Calculated properties

Q: What does r2SCAN+D4 give for hexagonal BaGaBO3F2 [P63/m, no. 176]?
A: The heat of formation is -3.09 eV atom⁻¹.